{"formula": "Sc4Hf2Al3N3", "sg": "C2/c", "xc": "DFT-r2SCAN", "volume [Å³ per atom]": 16}
{"formula": "Ca2MnAs2", "sg": "Ibam", "xc": "DFT-r2SCAN", "mean spins with what they induce (Mn) [μB]": 4.67}
{"formula": "CsO5PaSr2", "sg": "#71", "xc": "DFT-r2SCAN", "electrons per atom (filled shells, Cs 5p)": 5.9, "band centre from the valence band top (filled shells, Cs 5p) [eV]": -7.46, "electrons per atom (filled shells, Pa 6d)": 1.7, "band centre from the valence band top (filled shells, Pa 6d) [eV]": -2.56, "electrons per atom (filled shells, Pa 5f)": 1.6, "band centre from the valence band top (filled shells, Pa 5f) [eV]": -1.33}
{"formula": "CoNi5", "sg": "#123", "xc": "DFT-r2SCAN", "permittivity at 633 nm (ε1)": -13, "permittivity at 633 nm (ε2)": 24}
{"formula": "C22H26CdN4O6", "sg": "#5", "xc": "r2SCAN+rVV10 shifted to the HSE06 gap", "onset of direct absorption at 1 per μm [eV]": 5.41, "calculated onset above band gap [eV]": 0.19, "onset of direct absorption at 10 per μm [eV]": 5.57, "direct absorption at 589 nm [per μm]": 0.00, "efficiency of an ideal solar cell 0.5 μm thick by direct absorption [%]": 0.0}
{"formula": "ClCrLi3O4", "sg": "#129", "xc": "r2SCAN+SOC", "r2SCAN gap with the coupling [eV]": 2.84}
{"formula": "Br5Cs3Cu", "sg": "#97", "xc": "r2SCAN+U+rVV10", "formation energy [eV per atom]": -1.5}
{"formula": "Co3Dy2Ge5", "sg": "#15", "xc": "DFT-r2SCAN", "electrons per atom (filled shells, Dy 5d)": 2.3, "band centre from the Fermi level (filled shells, Dy 5d) [eV]": -3.12, "electrons per atom (filled shells, Co 3d)": 8.0, "band centre from the Fermi level (filled shells, Co 3d) [eV]": -1.81, "electrons per atom (filled shells, Ge 4s)": 1.4, "band centre from the Fermi level (filled shells, Ge 4s) [eV]": -9.13}